DFT results

We ran r²SCAN+rVV10 on CsKPaCl6 (P-31c, No. 163) and found that its average Bader volume per Cs atom is 40.6 Å³, its average Bader volume per K atom is 22.1 Å³, its average Bader volume per Pa atom is 19.6 Å³ and its average Bader volume per Cl atom is 35.2 Å³.
When La2Pt3CuSb4 (P-4m2, No. 115) is calculated with DFT (r2SCAN), the real part of the dielectric function at 633 nm is 5.6 and the imaginary part of the dielectric function at 633 nm is 18.
We ran DFT (r2SCAN) on Sc3Ni2RuGa3 (P-62m) and found that its DOS at the Fermi level is 0.58 per eV per atom.
We ran r²SCAN+rVV10 on TbAl3Cl12 (P3112, No. 151) and found that its distance between the nearest aluminum and chlorine atoms is 2.09 Å and its distance between the nearest terbium and chlorine atoms is 2.74 Å.
We ran DFT (r2SCAN) on AgCuF4 (I4/mcm, No. 140) and found that its E_above_hull is 48 meV per atom, its atomization energy per atom is 3.25 eV atom⁻¹ and its D_calc is 5.40 g/cm^3.
We ran DFT (r2SCAN) on Pd2RhSi (Fmmm, No. 69) and found that its average Bader volume per Pd atom is 15.2 Å³, its average Bader volume per Rh atom is 15.5 Å³ and its average Bader volume per Si atom is 10.1 Å³.
We ran DFT (r2SCAN) on Ba2Zn3Ga5 (P-4m2, No. 115) and found that its distance between the nearest zinc and gallium atoms is 2.62 Å, its nearest-neighbour Zn–Zn distance is 2.62 Å, its nearest-neighbour Ga–Ga distance is 2.68 Å and its distance between the nearest barium and gallium atoms is 3.42 Å.
We ran DFT (r2SCAN) on TiWC2 (R-3m, No. 166) and found that its DOS at the Fermi level is 0.29 per eV per atom.